DFT results

We ran r2SCAN meta-GGA on SnTi (Pnma) and found that its average Ti Bader charge is 1.15 e and its average Sn Bader charge is -1.15 e.
When In2CuMg2 (Ibam) is calculated with r2SCAN meta-GGA, the average Mg Bader charge is 1.26 e, the average Cu Bader charge is -1.15 e and the average In Bader charge is -0.68 e.
When InCuTeS (Cc) is calculated with r2SCAN+rVV10, the average Cu Bader charge is 0.38 e, the average In Bader charge is 1.04 e, the average Te Bader charge is -0.52 e and the average S Bader charge is -0.91 e.
When UCdNa2Cl8 (P2/m) is calculated with r2SCAN+U, the average Na Bader charge is 0.89 e, the average Cd Bader charge is 1.23 e, the average U Bader charge is 2.46 e and the average Cl Bader charge is -0.68 e.
When Ir3Rh2Cr3 (Immm) is calculated with r2SCAN meta-GGA, the average Cr Bader charge is 0.97 e, the average Rh Bader charge is -0.26 e and the average Ir Bader charge is -0.80 e.
We ran r2SCAN+rVV10 on La4CaTe5 (I4/m) and found that its average Ca Bader charge is 1.43 e, its average La Bader charge is 1.50 e and its average Te Bader charge is -1.49 e.
When AlCu2La6 (Immm) is calculated with r2SCAN meta-GGA, the average La Bader charge is 0.76 e, the average Cu Bader charge is -1.39 e and the average Al Bader charge is -1.75 e.
We ran r2SCAN meta-GGA on IrZn (P-6m2) and found that its average Ir Bader charge is -0.53 e and its average Zn Bader charge is 0.53 e.
We ran r2SCAN+rVV10 on ZrK4S4 (P-1) and found that its average K Bader charge is 0.82 e, its average Zr Bader charge is 2.05 e and its average S Bader charge is -1.33 e.
When SnGe4O9 (C2) is calculated with r2SCAN meta-GGA, the average Sn Bader charge is 1.56 e, the average Ge Bader charge is 2.53 e and the average O Bader charge is -1.30 e.
We ran r2SCAN meta-GGA on SnZrSb (P4/nmm) and found that its average Zr Bader charge is 1.43 e, its average Sn Bader charge is -0.50 e and its average Sb Bader charge is -0.93 e.
We ran r2SCAN meta-GGA on IrHgRbF6 (P312) and found that its average Rb Bader charge is 0.94 e, its average Hg Bader charge is 1.21 e, its average Ir Bader charge is 1.80 e and its average F Bader charge is -0.66 e.
We ran r2SCAN+rVV10 on SnBeAg2Se4 (I-4) and found that its average Ag Bader charge is 0.33 e, its average Be Bader charge is 1.63 e, its average Sn Bader charge is 1.28 e and its average Se Bader charge is -0.89 e.
We ran r2SCAN meta-GGA on Ta3GeB2 (P6_3/mmc) and found that its average Ta Bader charge is 1.41 e, its average Ge Bader charge is -0.89 e and its average B Bader charge is -1.67 e.
When Rb3MoN3 (Cmcm) is calculated with r2SCAN meta-GGA, the average Rb Bader charge is 0.78 e, the average Mo Bader charge is 2.11 e and the average N Bader charge is -1.49 e.
When RbSnClF2 (Cm) is calculated with r2SCAN+rVV10, the average Rb Bader charge is 0.88 e, the average Sn Bader charge is 1.50 e, the average Cl Bader charge is -0.74 e and the average F Bader charge is -0.82 e.
We ran r2SCAN meta-GGA on Pd3PtSb (C2/m) and found that its average Pd Bader charge is -0.12 e, its average Pt Bader charge is -0.40 e and its average Sb Bader charge is 0.76 e.
When AuHf3C (Pm-3m) is calculated with r2SCAN meta-GGA, the average Hf Bader charge is 1.63 e, the average Au Bader charge is -2.45 e and the average C Bader charge is -2.43 e.
We ran r2SCAN meta-GGA on FeRh3Ga2 (P-3m1) and found that its average Fe Bader charge is 0.75 e, its average Rh Bader charge is -0.66 e and its average Ga Bader charge is 0.62 e.
When AuNiLa2N (P4/mmm) is calculated with r2SCAN meta-GGA, the average La Bader charge is 1.55 e, the average Ni Bader charge is -0.01 e, the average Au Bader charge is -1.52 e and the average N Bader charge is -1.58 e.
We ran r2SCAN+rVV10 on YLa3Ba3Te8 (R-3m) and found that its average Ba Bader charge is 1.33 e, its average La Bader charge is 1.66 e, its average Y Bader charge is 1.85 e and its average Te Bader charge is -1.35 e.
We ran r2SCAN+rVV10 on SnCdSbP (I2_12_12_1) and found that its average Cd Bader charge is 0.50 e, its average Sn Bader charge is 0.70 e, its average Sb Bader charge is -0.37 e and its average P Bader charge is -0.83 e.
We ran r2SCAN meta-GGA on IrTaY (Imma) and found that its average Y Bader charge is 1.59 e, its average Ta Bader charge is 0.41 e and its average Ir Bader charge is -2.00 e.
When InSr8 (I4/mmm) is calculated with r2SCAN meta-GGA, the average Sr Bader charge is 0.33 e and the average In Bader charge is -2.67 e.
When Zn6Au4Y (P-6m2) is calculated with r2SCAN meta-GGA, the average Y Bader charge is 1.85 e, the average Au Bader charge is -1.06 e and the average Zn Bader charge is 0.40 e.
When YMgO4B (Pnma) is calculated with r2SCAN meta-GGA, the average Y Bader charge is 2.22 e, the average Mg Bader charge is 1.78 e, the average B Bader charge is 2.40 e and the average O Bader charge is -1.60 e.
When PdNaH3 (Pm-3m) is calculated with r2SCAN meta-GGA, the average Na Bader charge is 0.85 e, the average Pd Bader charge is -0.03 e and the average H Bader charge is -0.27 e.
When PdCrAs (P-62m) is calculated with r2SCAN meta-GGA, the average Cr Bader charge is 0.93 e, the average Pd Bader charge is -0.25 e and the average As Bader charge is -0.68 e.
We ran r2SCAN meta-GGA on AmY3S6 (P2_1/m) and found that its average Y Bader charge is 2.04 e, its average Am Bader charge is 1.79 e and its average S Bader charge is -1.32 e.
When BiCaBaBr (R-3m) is calculated with r2SCAN+rVV10, the average Ba Bader charge is 1.45 e, the average Ca Bader charge is 1.38 e, the average Bi Bader charge is -2.02 e and the average Br Bader charge is -0.82 e.
When Pt2RuNb3 (Pmma) is calculated with r2SCAN meta-GGA, the average Nb Bader charge is 1.15 e, the average Ru Bader charge is -0.94 e and the average Pt Bader charge is -1.25 e.
We ran r2SCAN+rVV10 on r-BN (R3m) and found that its average B Bader charge is 2.30 e and its average N Bader charge is -2.30 e.